When cubic VRuIrGa (F-43m, #216) (under 4.5 GPa pressure) is calculated with MACE-MPA-0 (machine-learned potential) (remark: without LO-TO splitting), the maximum zone-center phonon frequency (no LO-TO splitting) is 234 cm^-1.
We ran DFT-PBEsol on Y2C electride (R-3m) (+4.5% shear strain between [11-20] and [1-100]) (remark: without LO-TO splitting) and found that its maximum zone-center phonon frequency (no LO-TO splitting) is 408 cm^-1.